Calculated properties

Crystal & Space group & Case & Theory & Remark & Result \\
\hline
CsCl-type caesium hydride & - & (110)-oriented surface, 13.1 Å film & vdW-DF-C09 & - & surface energy 0.35 J/m² \\
Ba$_2$N$_3$P & Cmcm & (110)-oriented surface, 16.4 Å film & SCAN & doubtful: it includes the strain energy of another functional's geometry & surface energy 0.85 J/m² \\
AlCY & Cmcm & point defect $\mathrm{Ge_{Al}}$, 1 in 12 & DFT (LDA) & - & density of states within about 0.4 eV of the Fermi level 0.205 states/eV per atom \\
1T-SiTe2 & P-3m1 & Mn substituting for Si, 1 in 9 & PBEsol+DMFT & - & largest lasting moment of a d shell in the paramagnet 3.084 μB; largest instantaneous moment of a d shell 3.329 μB \\
Rb2NaMnO4 & P21/m & - & BEEF-vdW & - & largest spin moment on one atom 1.579 μB \\
Al$_3$Zn & C2/m & (010)-oriented surface, 7.0 Å film & vdW-DF3-opt1 & - & density of states within about 0.2 eV of the Fermi level 0.410 states/eV per atom \\
MgSnGe2O6 & R3 & sheet, 2 layers & rVV10 & doubtful: this method may have relaxed the cell to another structure than the given one & cleavage energy 0.45 J/m² \\
AgSnBi & F-43m & Au substituting for Ag, 25% Au & BLYP & doubtful & density of states within about 0.4 eV of the Fermi level 0.442 states/eV per atom \\
CoAg3Cu2 & P3m1 & (11-20) surface, 8.2 Å film & DFT-r2SCAN & - & net magnetic moment 0.31 μB per atom \\
Cr$_3$C$_2$ (trichromium dicarbide) & Cmcm & point defect $\mathrm{Cu_{Cr}}$ (site 1 of 2), 1 in 18 & r²SCAN+rVV10 & - & substitution energy 1.89 eV \\
rock-salt americium monophosphide & - & (110)-oriented surface, 10.0 Å film & HSEsol & - & net magnetic moment 3.00 μB per atom \\
Hf$_2$S$_{10}$VZr$_2$ & C2/m & point defect $\mathrm{Ti_{Zr}}$, 1 in 4 & r²SCAN+D3(BJ) & - & lattice constant a 21.86 Å; lattice constant b 3.570 Å; lattice constant c 8.446 Å; mean distance from the doped site to its 6 nearest neighbours 2.441 Å; change in volume per atom -1.819 % \\